First-principles data

Compound & Space group & Case & experiment & Theory & Remark & Result \\
\hline
rock-salt VC & Fm-3m & at 3 GPa & VC (Fm-3m) at ambient pressure: shear modulus = 157 GPa (298 K), Young's modulus = 422 GPa; VC (cubic, Fm-3m) at ambient pressure: Poisson's ratio = 0.22 & PET-OMAD-S (machine-learned potential) & - & shear modulus (Hill average) 183.8 GPa; Young's modulus (Hill average) 458.9 GPa; elastic constant C11 623.4 GPa; elastic constant C12 143.9 GPa; elastic constant C44 153.7 GPa; Poisson's ratio (Hill average) 0.248 \\
BaPbTi$_2$O$_6$ (barium lead titanium oxide) & Amm2 & at 6 GPa & - & PBEsol & - & longest distance from Pb to its first shell of neighbours 2.862 Å; change in volume -4.191 % \\
tantalum monoarsenide (TaAs) & F-43m & - & - & WC & - & calculated band gap 0.00 eV \\
SnGe3 & P-6m2 & -1% biaxial strain in the (0001) plane & - & PBEsol & - & volume 25.3 Å³ per atom \\
ScGeSbTe$_4$ & R3m & - & - & rVV10 & doubtful & density of states within about 0.2 eV of the Fermi level 0.048 states/eV per atom \\
Mn2HgCd & Fm-3m & - & - & AM05 & - & density of states within about 0.2 eV of the Fermi level 0.576 states/eV per atom; mean Fermi velocity 4.097 10⁵ m/s; largest spin moment on one atom 3.793 μB \\
Na$_2$LiBiO$_4$ (sodium lithium bismuth oxide) & P-6m2 & - & - & r²SCAN & doubtful & density of states within about 0.2 eV of the Fermi level 0.294 states/eV per atom \\
Au$_3$InSn$_4$ intermetallic & P-3m1 & - & - & PBEsol & - & volume 24.1 Å³ per atom \\
Pb$_2$GeSiO$_8$ & P3 & - & - & PBE+D3 & - & calculated band gap 1.39 eV \\
CdZnO$_2$ (cadmium zinc oxide) & P3m1 & - & - & PBE+D4 & - & elastic constant C44 16.11 GPa; Poisson's ratio (Hill average) 0.403; longitudinal speed of sound in a polycrystal 4.755 km/s; transverse speed of sound in a polycrystal 1.921 km/s; elastic Debye temperature 266.8 K \\
TiNbVN$_3$ (titanium niobium vanadium nitride) & P3m1 & - & - & PBE & - & volume 9.8 Å³ per atom \\
VNiGe (vanadium nickel germanide) & Pnma & - & - & PBE & - & largest spin moment on one atom 0.000 μB \\
Fe$_3$CoNi$_8$ intermetallic & P2/m & +0.75% uniaxial strain along [001] & - & EAM (force field) & - & energy relative to the unstrained cell 0.264 meV/atom; uniaxial stress, positive in tension 0.995 GPa \\
Ga$_8$PAs$_7$ & Cm & - & - & PBE & - & hole mass (harmonic mean over directions) 0.055 m_e \\
Li$_2$BiSbO$_6$ & R3 & +0.8% biaxial strain in the (0001) plane & - & PBEsol & - & calculated band gap 1.63 eV \\
lanthanum hexaboride (LaB$_6$) & Pm-3m & - & highest zone-centre phonon = 1258 cm⁻¹ (single crystal, A1g mode, highest of the Raman-active modes, Raman scattering) & PBEsol & without LO-TO splitting & highest zone-center phonon frequency 1294 cm⁻¹ \\